Calculated properties

C$_{3}$Lu$_{2}$N$_{6}$ [C2/m, monoclinic] | hybrid DFT (HSE06) | calculated min. direct gap 3.888 eV